We ran r2SCAN+rVV10//rev-vdW-DF2 on O3* → O2* + O* on acac-precovered Ir(111) (1.9 acac/nm²) (1.61 nm² cell, acac: acetylacetonate) (remark: the same calculation in rev-vdW-DF2 missed its lab check on clean surfaces' barriers; no saddle was found on the path) and found that its energy of the proposed path's top relative to the gas-phase reactant is -3.25 eV.

When breakdown of RhCl(PF3)2* into RhCl(PF3)* and PF3* on an Rh(211) surface carrying a preadsorbed Si layer of 4.5 atoms per nm² (1.78 nm² surface supercell) is calculated with r2SCAN+rVV10//rev-vdW-DF2 (remark: the same calculation in rev-vdW-DF2 missed its lab check on clean surfaces' barriers; no saddle, as the path falls straight to the products; the slab's lower magnetic state isn't used; further bonds break past the saddle; the top lies below the separated reactants or products), the energy of the proposed path's top relative to the gas-phase reactant is -4.88 eV.

We ran RPBE//rev-vdW-DF2 on the AlI3* → AlI2* + I* step on Al/Ni-terminated NiAl(110) carrying 1.2 preadsorbed N,N'-diisopropylacetamidinate (iPr-amd) ligands per nm² (1.64 nm² cell, iPr-amd: N,N'-diisopropylacetamidinate) (remark: no saddle was found on the path; the top lies below the separated reactants or products) and found that its energy of the proposed path's top relative to the gas-phase reactant is 0.17 eV.

We ran optB88-vdW//rev-vdW-DF2 on Si3H8(ads) → SiH3SiH2(ads) + SiH3(ads) on Mo3Si(110) (Si termination, I precoverage 5.9 nm⁻²) (1.35 nm² surface supercell) (remark: the same calculation in rev-vdW-DF2 missed its lab check on clean surfaces' barriers; the layer rearranges into a higher form than its reference, and a lower one may exist; no saddle, and the path may rise further) and found that its energy of the proposed path's top relative to the gas-phase reactant is 1.24 eV.

We ran rev-vdW-DF2 on the reaction Al(CH3)2Cl* → Al(CH3)Cl* + CH3* on Al-terminated γ-TiAl(110) precovered with 3.7 CH3CH(CH3)O per nm² (1.37 nm² cell) (remark: this method missed its lab check on clean surfaces' barriers; the layer rearranges into a higher form than its reference, and a lower one may exist; the search may have missed a lower arrangement of the layer; any barrier to entering the layer is left out; no saddle, as the path falls straight to the products) and found that its energy of the proposed path's top relative to the gas-phase reactant is -0.23 eV.

When SiH2Cl2* dissociation to SiHCl2* + H* on the (10-12) face of Si-terminated NbSi2 carrying 7.8 CH3 per nm² (1.53 nm² surface supercell) is calculated with r2SCAN+rVV10//rev-vdW-DF2 (remark: the same calculation in rev-vdW-DF2 missed its lab check on clean surfaces' barriers; the surface itself rearranges; the layer rearranges into a higher form than its reference, and a lower one may exist; may include a further rebuilding of the surface; the barrier may be far too high, as the top wasn't joined to the reactant; any barrier to entering the layer is left out; no saddle, as the path falls straight to the products), the energy of the proposed path's top relative to the gas-phase reactant is 0.43 eV.

When Si3H8(ads) → SiH3SiH2(ads) + SiH3(ads) on the Si-terminated (111) surface of NiSi2 at a CH2CHCH2 precoverage of 5.2 nm⁻² (1.15 nm² surface supercell) is calculated with rev-vdW-DF2 (remark: this method missed its lab check on clean surfaces' barriers; the layer has a lower arrangement that the search missed; the surface itself rearranges; the search may have missed a lower arrangement of the layer; no saddle, and the path may rise further), the energy of the proposed path's top relative to the gas-phase reactant is 2.42 eV.

We ran optB88-vdW//rev-vdW-DF2 on the dissociation of adsorbed Co(CO)3(NO) into adsorbed Co(CO)3 and NO on the Co/Si-terminated CoSi(100) surface bearing 2.6 N(CH3)2 per nm² (1.17 nm² surface supercell) (remark: the same calculation in rev-vdW-DF2 missed its lab check on clean surfaces' barriers; the layer rearranges into a higher form than its reference, and a lower one may exist; no saddle, as the path falls straight to the products; the top lies below the separated reactants or products) and found that its energy of the proposed path's top relative to the gas-phase reactant is -2.09 eV.